Calculated properties

| Crystal | Symmetry | System | Theory | Remark | Result |
|---|---|---|---|---|---|
| Si–O bond cleavage in Si(OH)3-OTi(OH)3 (titanium silicate cluster model) by HF in aqueous solution | - | 3 further explicit waters, etchant at 1 mol/L, associative path | ωB97M-V/C-PCM//B3LYP-D4 | this method missed its lab check; the metal has fewer neighbors than in many solids, so may react far more easily than its film; the metal may hold too few waters; forms with a further bridge, which can be much lower, were left out | Gibbs free energy barrier at 25 °C (largest rise from the reactants or any preceding minimum) 37.5 kJ/mol; log10 of the reaction rate per bond in 1/s from the Eyring equation at 25 °C with 1 M etchant 6.2 |
| clean rutile SnO2(110) | - | ordered monolayer of the carboxylic acid C13H10O2 (R-COOH → RCOO* + H*, R = biphenyl-4-yl, H* on a surface anion), 3.11 molecules per nm², 2 per cell | r²SCAN+rVV10 on rev-vdW-DF2 geometries | this kind of calculation missed its lab check; sensitive to the slab's thickness; such changes were mostly too negative | ΔWF upon coating (vacuum-level offset, band bending not included) -2.18 eV |
| HfB2 | P6/mmm | dissolved Li, rich limits set by the pure elements or spontaneous vacancies, ignoring other compounds | r2SCAN meta-GGA | this method missed its lab check; may not be converged with the cell's size; this route is in doubt | activation energy for Hf-vacancy-mediated diffusion at equilibrium under Hf-rich conditions, referenced to the most stable site 10.14 eV; equilibrium E_a for Hf-vacancy-assisted diffusion from the ground-state site, B-rich 6.93 eV |
| a single Ag adatom on Au(111) under 3% of biaxial tension | - | - | transition-state theory on PBEsol with r²SCAN+rVV10's prefactor | not checked against measurements; only a scale, as the barrier is under 3 kT | hop frequency per pathway in the easiest direction at 250 °C 1.6e+11 s⁻¹; hop frequency per pathway in the easiest direction at 400 °C 2.8e+11 s⁻¹ |
| Ga-Zn-O in the amorphous phase (Ga:Zn at. ratio 1:1) | - | H atom (of a hydroxyl; nearest O at 0.961 and 2.33 Å; its O has Ga at 1.87 Å (which has 4 O), Zn at 2.10 Å (4 O)) at interstitial H (charge -1; as a hydroxyl; nearest metals Ga at 2.4 Å, Ga at 2.6 Å, Zn at 2.7 Å, Ga at 2.8 Å and Ga at 2.8 Å) | r2SCAN meta-GGA | such values missed their lab check, which had only other elements; a learned potential made the glass; metals trap two of the electrons | electric quadrupole coupling constant C_Q of the ²H nucleus 0.313 MHz; electric field gradient asymmetry parameter 0.03 |
| decomposition of SiH2Cl2* to SiHCl2* + H* over silicon-terminated NbSi2(10-12) with preadsorbed bromine (6.5 atoms/nm²) | - | 1.53 nm² cell | harmonic transition-state theory on RPBE//rev-vdW-DF2 | the surface itself rearranges; an adsorbed state may be short-lived; the layer rearranges into a higher form than its reference, and a lower one may exist; the reactant is unbound in this method, so this means little | log10 of the forward rate coefficient in s⁻¹ at 200 °C -8.5; log10 of the forward rate coefficient in s⁻¹ at 300 °C -5.0; log10 of the forward rate coefficient in s⁻¹ at 400 °C -2.6 |
| F occupying the oxygen site in amorphous 3:1:1 In-Ga-Zn oxide | - | - | DD-PBE0 | a learned potential made the glass; not checked against measurements; the sites that gave a value needn't be typical; some of the neutral vacancies are shallow in r2SCAN, and may ionise in a larger cell | standard deviation over sites of the Fermi level, counted upwards from the conduction band minimum, at which the ion takes two electrons and parts into a neutral O vacancy and a distant ion (charge +1) 0.31 eV |
| antiferrodistortive STO | - | Co-for-Ti substitution, charge -2, spin 3/2, about Ci symmetry, nucleus: O with 1 Ti at 1.81 Å, 1 Co at 2.05 Å and 4 Sr at 2.70 to 2.79 Å, 2.05 Å from the atom with the most spin, mean of 6 alike | HSE06 hybrid DFT | some of the distortion may be the host's own | net p-electron spin within the atom's projector augmented-wave sphere 0.028 electrons |
| monoclinic hafnia | P2_1/c, no. 14 | Sn-H pair (Sn_{Hf}–H_{i}), net spin 1 μB at charge -2 and 0 μB at charge -3 | DD-r²SCAN | one charge is never the lowest (negative U); the pair isn't bound at some charges; such values missed their lab check | reorganisation energy λ for q = -2, starting at the q = -3 equilibrium geometry 1.28 eV; Huang–Rhys factor in charge state -2, starting from the geometry of charge state -3 35; effective phonon frequency ħΩ for charge state -2 in the -2/-3 configuration coordinate diagram 32 meV; reorganisation energy λ for q = -3, starting at the q = -2 equilibrium geometry 1.26 eV; Huang–Rhys factor in charge state -3, starting from the geometry of charge state -2 36; effective phonon frequency ħΩ for charge state -3 in the -2/-3 configuration coordinate diagram 30 meV |
| zircon-type ZrSiO4 | - | F-N pair (F_{O}–N_{O}), charge +1, spin 1/2, about Cs symmetry, nucleus: Zr with 6 O at 2.05 to 2.25 Å, 1 N at 2.30 Å and 1 F at 2.34 Å, 2.3 Å from the atom with the most spin | r²SCAN on HSE06 geometries | the isotropic part is numerically unsure by about 3 MHz; the isotropic part lacks core polarization; in a test radical the isotropic part was over 25% off the all-electron value | ⁹¹Zr isotropic hyperfine coupling constant 8.96 MHz |
| ordered Hf0.5Zr0.5O2 | P2_1, no. 4 | Au at an interstitial site, an ordered alloy | DD-RSH-CAM | a lower state may be missing; the carriers may be the host's own; a charge may not be stable; a further charge may be stable; this method missed its lab check | highest stable charge q 4 e |
| RhSi (rhodium silicide) | Pnma, no. 62 | C at an interstitial site, another low site, C next to 3 Si and 2 Rh, 1.43 Å from the nearest ideal Rh site | r2SCAN meta-GGA | - | shortest carbon-silicon distance 1.85 Å; shortest carbon-rhodium distance 1.91 Å |
| gaseous Hf(NMe2)3(OAc) | - | name: (acetato)tris(dimethylamido)hafnium | binary-encounter-Bethe (BEB) theory on Hartree-Fock orbitals with an ωB97M-V threshold | not checked against measurements | electron-impact ionisation rate coefficient for Maxwellian electrons at kT = 2 eV 1e-15 m³/s; electron-impact ionisation rate coefficient for Maxwellian electrons at kT = 3 eV 6.8e-15 m³/s; electron-impact ionisation rate coefficient for Maxwellian electrons at kT = 5 eV 4.2e-14 m³/s; electron-impact ionisation rate coefficient for Maxwellian electrons at kT = 10 eV 2.2e-13 m³/s |
| amorphous In-Ga-Zn-O (In:Ga:Zn = 2:1:3) | - | O atom (bonded to 2 In, 1 Ga and 1 Zn; 2.44 Å from the defect) at interstitial H (charge -1; as H on metal; nearest metals Zn at 1.9 Å, In at 1.9 Å, Zn at 2.1 Å, Zn at 2.2 Å and In at 3.4 Å) | r2SCAN meta-GGA | such values missed their lab check; a learned potential made the glass; usually not the lowest form at this charge; includes a lasting rearrangement of the glass | nuclear quadrupole coupling constant C_Q of ¹⁷O -3.28 MHz; electric field gradient asymmetry parameter 0.67 |
| bare alpha-Al2O3(0001) | - | reaction AlCl3(PEt3)* + PEt3(g) → AlCl3(PEt3)2* at a top Al atom (originally bonded to 3 O), 1.37 nm² cell | r²SCAN+rVV10 | not checked against measurements; a state may be metastable; crowded by its periodic images | ligand uptake energy (negative = exothermic) -0.58 eV |
| Ni(111) (clean surface) | - | Si atom (in SiH3; bonded to 3 H, and to 3 Ni of the surface) of the adsorbed product of the step SiH4 → SiH3* + H*, coverage 1.20 per nm² | r²SCAN ΔSCF on r²SCAN+rVV10 geometries | its lab check passed, but had no case like this; the product may have lower forms | Si 2p3/2 binding energy (referenced to the Fermi level, calibrated to one measured line) 99.76 eV |